Calculations on a crystalline MoTa/a-HfSiO₄ gate stack, with 2 O/nm² at the interface with r2SCAN with HSE06 band edges (remark: a learned potential made the glass; doubtful) yield a hole barrier of 4.341 eV.

Calculations on the Si–Si₁₋ₓGeₓ (x = 0.25) heterointerface, pseudomorphic on Si(001) with HSE06 + SOC yield an electron barrier from the first layer into the second of 0.077 eV, a hole barrier from the first layer into the second of -0.264 eV, a calculated first layer's gap of 1.123 eV and a calculated second layer's gap of 0.935 eV. Experimentally, the interface of Si with Si0.75Ge0.25 has a conduction band offset of 20 meV (Si0.75Ge0.25's edge is the higher, film, SiGe compressively strained on unstrained Si, type II, heavily doped, uncertainty at least 60 meV, X-ray photoelectron spectroscopy) and a valence band offset of 180 meV, or 0.18 eV (Si0.75Ge0.25's edge is the higher, film, strained, on unstrained Si (y = 0), error 60 meV, in situ x-ray photoemission).

With r2SCAN, we obtain for a Cr₃Ga/c-BN(110) stack an interface energy of 4.08 J/m².

Calculations on BaAl₂O₄(0001) (P6₃22)/NiTiO₃(0001) (R-3) with r2SCAN+rVV10 with HSE06 band edges yield a valence offset (film less substrate) of -0.32 eV and a conduction offset (film less substrate) of 1.15 eV.

Calculations on substitutional Se on Ge or Si sites at the Si₀.₇₅Ge₀.₂₅/Si(110) interface (0.6×10¹⁴ atoms/cm²) with r2SCAN (remark: the alloy is an ordered stand-in) yield a segregation energy (from the interior of Si) of -0.07 eV and a segregation energy (from the interior of Si0.75Ge0.25) of 0.02 eV.

With r2SCAN+rVV10 with HSE06 band edges, we obtain for a CuTe(001) (Pmmn)/HoN(100) (Fm-3m) stack (remark: this method failed a lab check: a barrier's change between two metals on one substrate; 4f levels left out) an electron barrier of 0.59 eV and a hole barrier of 0.24 eV.

Calculations on CeO₂(111) (Fm-3m) covered by SrSn₂As₂(0001) (R-3m) with r2SCAN+rVV10 (remark: this method failed a lab check: work of separation) yield a work of separation of 0.39 J/m².

With r2SCAN, we obtain for a Ti₃Au/GaAs(110) stack an interface energy of 0.05 J/m².

With HSE06 + SOC, we obtain for Al0.5625Ga0.4375N/In0.0625Al0.625Ga0.3125N on GaN(0001) an electron barrier from the first layer into the second of -0.113 eV, a calculated first layer's gap of 4.217 eV and a calculated second layer's gap of 4.174 eV.

Calculations on an In(001) (I4/mmm)/CuBSe₂(103) (I-42d) stack with r2SCAN+rVV10 with HSE06 band edges (remark: this method failed a lab check: a barrier's change between two metals on one substrate) yield an electron barrier of 1.16 eV and a hole barrier of 1.19 eV.

Calculations on CoO(100) (Fm-3m)/ScF₃(100) (Pm-3m) with r2SCAN+rVV10 with HSE06 band edges yield a valence offset (film less substrate) of 6.29 eV and a conduction offset (film less substrate) of 1.11 eV.

With r2SCAN+rVV10, we obtain for CuRhO₂(01-12) (R-3m) covered by NbRuSb(100) (F-43m) a work of separation of 2.32 J/m², a shortest distance across of 2.15 Å and an interface dipole of -0.52 eV.